DFT results

Within HSE06 ΔSCF on r2SCAN geometries, an In atom (with a share of the trapped electrons; neighbours O at 2.14, 2.16, 2.18, 2.33 and 2.41 Å; nearest metal In at 2.97 Å; 2.78 Å from the defect) at interstitial H (charge -1; as a hydroxyl; nearest metals Zn at 2.5 Å, In at 2.8 Å, Ga at 2.9 Å, In at 2.9 Å and Ga at 3.5 Å) in a-InGaZnO4 at a low density of 4.75 g/cm³ (remark: not checked against measurements; a learned potential made the glass; it may ionize in a larger cell; metals trap two of the electrons, and in HSE06 such forms are almost never as stable as charge +1; includes a lasting rearrangement of the glass; without the cell's charged background, about 0.2 eV higher per unit of positive charge) is found to have a core-electron binding energy shift ΔCEBE of In 3d from the In mean in the defect-free film of -0.61 eV.

Within r2SCAN ΔSCF on HSE06 geometries, an In atom (bonded to 6 O at 2.15 to 2.33 Å; 1.0 Å into the bixbyite In2O3 from the interface) in a stack of a-Al2O3/bixbyite In2O3(001) (remark: atoms' shifts narrowly missed their lab check; one small model of the interface) is found to have a core-level In 3d binding-energy shift (relative to the mean line inside the bixbyite In2O3) of 0.41 eV.

Within LAK ΔSCF on r2SCAN geometries, an In atom (with a share of the trapped electrons; neighbours O at 2.23, 2.23, 2.24 and 2.38 Å; nearest metal In at 2.81 Å; 4.25 Å from the defect) at interstitial H (charge -1; as a hydroxyl; nearest metals Zn at 2.3 Å, Ga at 2.5 Å, In at 2.7 Å, In at 2.7 Å and In at 2.7 Å) in a-In–Ga–Zn–O with cation ratio In:Ga:Zn = 3:2:1 (remark: not checked against measurements; a learned potential made the glass; it may ionize in a larger cell; metals trap two of the electrons, and in HSE06 such forms are almost never as stable as charge +1; includes a lasting rearrangement of the glass; without the cell's charged background, about 0.2 eV higher per unit of positive charge) is found to have a core-electron binding energy shift ΔCEBE of In 3d from the In mean in the defect-free film of -0.17 eV.

An In atom (neighbours O at 2.12, 2.13, 2.27 and 2.34 Å; H at 1.69 Å; nearest metal In at 3.23 Å; 1.69 Å from the defect) at interstitial H (charge -1; as H on metal; nearest metals In at 1.7 Å, Ga at 2.3 Å, In at 3.0 Å, Ga at 3.2 Å and Ga at 3.2 Å) in a-In-Ga-O (cation ratio In:Ga = 3:1) was studied in r2SCAN ΔSCF (remark: not checked against measurements; a learned potential made the glass; the structure isn't a minimum in HSE06; usually not the lowest form at this charge; includes a lasting rearrangement of the glass; without the cell's charged background, about 0.2 eV higher per unit of positive charge), where its core-electron binding energy shift ΔCEBE of In 3d from the In mean in the defect-free film equals 0.06 eV.

The Mg_Zn–In_Zn complex in zinc(II) oxide (charge +1, atom: In with 4 O at 2.06 to 2.07 Å, part of the defect) was studied in PBEsol ΔSCF on r2SCAN geometries (remark: such values missed their lab check, which had only other elements), where its In 3d XPS chemical shift vs. In on the Zn site (q = +1) equals 0.01 eV.

An In atom (with a share of the trapped electrons; neighbours O at 2.08, 2.09, 2.27 and 2.31 Å; nearest metal In at 2.83 Å; 2.79 Å from the defect) at interstitial H (charge -1; as a hydroxyl; nearest metals In at 2.6 Å, In at 2.7 Å, In at 2.8 Å, In at 2.8 Å and In at 3.1 Å) in amorphous In2O3 (a-In2O3) was studied in r2SCAN ΔSCF (remark: not checked against measurements; a learned potential made the glass; it may ionize in a larger cell; metals trap two of the electrons, and in HSE06 such forms are almost never as stable as charge +1; includes a lasting rearrangement of the glass; without the cell's charged background, about 0.2 eV higher per unit of positive charge), where its core-electron binding energy shift ΔCEBE of In 3d from the In mean in the defect-free film equals -0.26 eV.

An In atom (with a share of the trapped electrons; neighbours O at 2.06, 2.24 and 2.29 Å; H at 2.13 Å; nearest metal In at 2.75 Å; 1.7 Å from the defect) at an O vacancy holding one H (charge -1; as H on metal; the missing O was bonded to 3 In; nearest metals In at 1.7 Å, In at 2.1 Å, In at 2.3 Å, Ga at 3.0 Å and Zn at 3.1 Å) in amorphous In-Ga-Zn oxide (In:Ga:Zn = 4:2:3) was studied in HSE06 ΔSCF on r2SCAN geometries (remark: not checked against measurements; a learned potential made the glass; it may ionize in a larger cell; metals trap two of the electrons, and in HSE06 such forms are almost never as stable as charge +1; without the cell's charged background, about 0.2 eV higher per unit of positive charge), where its core-electron binding energy shift ΔCEBE of In 3d from the In mean in the defect-free film equals -0.41 eV.

An In atom (bonded to 5 O at 2.05 to 2.40 Å; 3.2 Å from the defect's centre; 5.5 Å into the amorphous In3GaZn2O8 from the interface) at an O vacancy (charge +2; 2.8 Å into the amorphous In3GaZn2O8 from the interface) in a stack of bilayer of a-Al2O3 on top of a-In3GaZn2O8 was studied in HSE06 ΔSCF (remark: atoms' shifts narrowly missed their lab check; one small model of the interface; includes a wider rearrangement of the stack; atoms move off their sites), where its ΔE_B(In 3d) referenced to the average line position inside the a-In3GaZn2O8 layer without the defect equals 0.54 eV.